DFT results

| compound | space group | case | functional | remark | effective mass of electrons [m0] | experimental value |
|---|---|---|---|---|---|---|
| monoclinic AlGaIn2O6 | No. 8 | +0.8% uniaxial strain along [010] | PBE | - | 0.22 | - |
| tetragonal Sn3CaBa2O9 | No. 123 | - | LDA | doubtful: the gap is so narrow that the bands may be inverted | 0.12 | - |
| monoclinic SnSi3O8 | No. 12 | - | LDA | - | 0.39 | - |
| orthorhombic GeSi3 | No. 25 | - | LDA | doubtful | 0.33 | - |
| KBe2BO3F2 | R32 | at 10 GPa | PBEsol | doubtful | 3.55 | - |
| Ca2PbZrO6 | Fm-3m | - | PBEsol | - | 0.37 | - |
| rhombohedral Al2LuLaO6 | No. 155 | +2.4% biaxial strain in the (0001) plane, other dimensions held | r2SCAN | - | 1.75 | - |
| tetragonal TiSnMg2O6 | No. 123 | - | PBEsol | - | 0.29 | - |
| AlF3 | Pm-3m | -3% biaxial strain in the (001) plane, other dimensions held | PBEsol | - | 0.56 | - |
| trigonal zinc sulfide | No. 156 | - | revPBE | - | 0.18 | ZnS (phase not stated): electron mass 0.28 m_e (at Γ) |
| HfSiC2 | P63mc | - | r2SCAN | - | 0.34 | - |
| trigonal ZrHfS4 | No. 164 | +1.2% biaxial strain in the (0001) plane | PBE+D3(BJ) | - | 0.69 | - |
| LaNbO4 | P-4m2 | - | PBE | doubtful | 0.69 | - |
| orthorhombic Cd3MgS2Se2 | No. 38 | - | PBE+D3(BJ) | - | 0.13 | - |
| YLaGeI2 | - | 2D sheet, -0.75% biaxial strain in its plane | LDA (VWN) | doubtful: the gap is so narrow that the bands may be inverted | 0.22 | - |
| rhombohedral Si2O3H2 | No. 148 | +2.4% uniaxial strain along [0001] | r²SCAN+D3(BJ) | - | 1.44 | - |